First-principles data

r²SCAN+U run on V2MgO2F6 (C2, monoclinic) finished: me* = 5.70 m_e